Simulation summary

formula & symmetry & method & result \\
\hline
HfTe$_5$ & Cmcm, #63 & r²SCAN+rVV10 & sunlight absorbed by an opaque piece 53 %; daylight through a 10 nm film 47 %; width of hyperbolic range 0.00 eV; mean interband ε2 from 800 to 2500 nm 32 \\
EuPtH$_6$ & R$\bar{3}$m, #166 & r²SCAN & sunlight absorbed by an opaque piece 83 %; daylight through a 10 nm film 88 %; width of hyperbolic range 0.00 eV; mean interband ε2 from 800 to 2500 nm 3.2 \\
Li(O$_2$)$_4$ & R$\bar{3}$m, #166 & r²SCAN+rVV10 & sunlight absorbed by an opaque piece 73 %; daylight through a 10 nm film 93 %; width of hyperbolic range 0.48 eV; mean interband ε2 from 800 to 2500 nm 5.2 \\
InTeSe$_3$ & P2$_1$/m, #11 & r²SCAN+rVV10 & sunlight absorbed by an opaque piece 55 %; daylight through a 10 nm film 23 %; width of hyperbolic range 0.09 eV; mean interband ε2 from 800 to 2500 nm 6.7 \\
Ba$_3$Mg$_4$Sn$_4$ & Immm, #71 & r²SCAN & sunlight absorbed by an opaque piece 48 %; daylight through a 10 nm film 14 %; width of hyperbolic range 0.00 eV; mean interband ε2 from 800 to 2500 nm 9.5 \\
ordered Sr$_{0.5}$Ca$_{0.5}$ZnGe & P$\bar{3}$m1, #164 & r²SCAN & sunlight absorbed by an opaque piece 50 %; daylight through a 10 nm film 17 %; width of hyperbolic range 0.00 eV; mean interband ε2 from 800 to 2500 nm 7.7 \\
BaSn$_2$Sb$_2$ & R$\bar{3}$m, #166 & r²SCAN+rVV10 & sunlight absorbed by an opaque piece 48 %; daylight through a 10 nm film 13 %; width of hyperbolic range 0.00 eV; mean interband ε2 from 800 to 2500 nm 13 \\
SrGaSb & Pnma, #62 & r²SCAN+rVV10 & sunlight absorbed by an opaque piece 55 %; daylight through a 10 nm film 24 %; width of hyperbolic range 0.00 eV; mean interband ε2 from 800 to 2500 nm 12 \\
HfNiGe & Pnma, #62 & r²SCAN & sunlight absorbed by an opaque piece 47 %; daylight through a 10 nm film 24 %; width of hyperbolic range 0.00 eV; mean interband ε2 from 800 to 2500 nm 33 \\
YMnGe & P4/nmm, #129 & r²SCAN & sunlight absorbed by an opaque piece 51 %; daylight through a 10 nm film 26 %; width of hyperbolic range 0.00 eV; mean interband ε2 from 800 to 2500 nm 22 \\
DyPdSb & P6$_3$mc, #186 & r²SCAN & sunlight absorbed by an opaque piece 57 %; daylight through a 10 nm film 23 %; width of hyperbolic range 0.00 eV; mean interband ε2 from 800 to 2500 nm 11 \\
La$_2$CS & R$\bar{3}$m, #166 & r²SCAN & sunlight absorbed by an opaque piece 71 %; daylight through a 10 nm film 61 %; width of hyperbolic range 0.00 eV; mean interband ε2 from 800 to 2500 nm 8.0 \\
Sr$_3$Ga$_2$Ge$_4$ & C2/m, #12 & r²SCAN & sunlight absorbed by an opaque piece 51 %; daylight through a 10 nm film 21 %; width of hyperbolic range 0.00 eV; mean interband ε2 from 800 to 2500 nm 14 \\
BaCa2Si2 & P21/m & r²SCAN & sunlight absorbed by an opaque piece 57 %; daylight through a 10 nm film 26 %; width of hyperbolic range 0.25 eV; mean interband ε2 from 800 to 2500 nm 5.3 \\
La$_2$Zn$_6$Si$_3$ & P$\bar{6}$2m, #189 & r²SCAN & sunlight absorbed by an opaque piece 43 %; daylight through a 10 nm film 12 %; width of hyperbolic range 0.00 eV; mean interband ε2 from 800 to 2500 nm 26 \\
Hf$_2$ZrNi$_2$Pd$_2$P$_4$ & Pm, #6 & r²SCAN & sunlight absorbed by an opaque piece 49 %; daylight through a 10 nm film 23 %; width of hyperbolic range 0.00 eV; mean interband ε2 from 800 to 2500 nm 24 \\
Na2ZnGe & Cmcm & r²SCAN & sunlight absorbed by an opaque piece 55 %; daylight through a 10 nm film 17 %; width of hyperbolic range 0.00 eV; mean interband ε2 from 800 to 2500 nm 4.1 \\
TlAg$_2$InSe$_4$ & I$\bar{4}$, #82 & r²SCAN+rVV10 & sunlight absorbed by an opaque piece 70 %; daylight through a 10 nm film 63 %; width of hyperbolic range 0.00 eV; mean interband ε2 from 800 to 2500 nm 4.5 \\
Zr$_2$TiNi$_4$P$_4$ & Pm, #6 & r²SCAN & sunlight absorbed by an opaque piece 48 %; daylight through a 10 nm film 23 %; width of hyperbolic range 0.00 eV; mean interband ε2 from 800 to 2500 nm 31 \\
Tm$_4$Zn$_5$Ge$_6$ & Cmc2$_1$, #36 & r²SCAN & sunlight absorbed by an opaque piece 49 %; daylight through a 10 nm film 16 %; width of hyperbolic range 0.00 eV; mean interband ε2 from 800 to 2500 nm 22 \\
La5Y3As8 & R-3m & r²SCAN+rVV10 & sunlight absorbed by an opaque piece 64 %; daylight through a 10 nm film 44 %; width of hyperbolic range 0.00 eV; mean interband ε2 from 800 to 2500 nm 8.9 \\
Nb$_2$MoTe$_6$ & C2/m, #12 & r²SCAN+rVV10 & sunlight absorbed by an opaque piece 60 %; daylight through a 10 nm film 30 %; width of hyperbolic range 0.00 eV; mean interband ε2 from 800 to 2500 nm 12 \\
Np$_2$AsON & P3m1, #156 & r²SCAN & sunlight absorbed by an opaque piece 59 %; daylight through a 10 nm film 36 %; width of hyperbolic range 0.00 eV; mean interband ε2 from 800 to 2500 nm 13 \\
C$_{20}$H$_8$NiS$_{12}$ & P$\bar{1}$, #2 & r²SCAN+rVV10 & sunlight absorbed by an opaque piece 83 %; daylight through a 10 nm film 86 %; width of hyperbolic range 0.48 eV; mean interband ε2 from 800 to 2500 nm 1.1 \\
Na$_2$CoTe$_2$F & P$\bar{3}$m1, #164 & r²SCAN & sunlight absorbed by an opaque piece 64 %; daylight through a 10 nm film 46 %; width of hyperbolic range 0.00 eV; mean interband ε2 from 800 to 2500 nm 6.4 \\
CuHg$_2$GaSe$_4$ & I$\bar{4}$2m, #121 & r²SCAN+rVV10 & sunlight absorbed by an opaque piece 69 %; daylight through a 10 nm film 46 %; width of hyperbolic range 0.00 eV; mean interband ε2 from 800 to 2500 nm 3.3 \\
TiCrMnIr & F$\bar{4}$3m, #216 & r²SCAN & sunlight absorbed by an opaque piece 43 %; daylight through a 10 nm film 13 %; mean interband ε2 from 800 to 2500 nm 31 \\
antiperovskite Sc$_3$PbB & - & r²SCAN & sunlight absorbed by an opaque piece 51 %; daylight through a 10 nm film 24 %; mean interband ε2 from 800 to 2500 nm 17 \\
Bi8Te3 & R-3m & r²SCAN+rVV10 & sunlight absorbed by an opaque piece 33 %; daylight through a 10 nm film 7 %; width of hyperbolic range 0.00 eV; mean interband ε2 from 800 to 2500 nm 43 \\
Cu2SnSeS2 & Cmc21 & r²SCAN & sunlight absorbed by an opaque piece 68 %; daylight through a 10 nm film 49 %; width of hyperbolic range 0.00 eV; mean interband ε2 from 800 to 2500 nm 5.8 \\
Ag$_3$AsSe$_4$ & I$\bar{4}$2m, #121 & r²SCAN+rVV10 & sunlight absorbed by an opaque piece 69 %; daylight through a 10 nm film 60 %; width of hyperbolic range 0.00 eV; mean interband ε2 from 800 to 2500 nm 7.9 \\
Ga$_2$BiSb & I$\bar{4}$2d, #122 & r²SCAN+rVV10 & sunlight absorbed by an opaque piece 55 %; daylight through a 10 nm film 32 %; width of hyperbolic range 0.00 eV; mean interband ε2 from 800 to 2500 nm 9.4 \\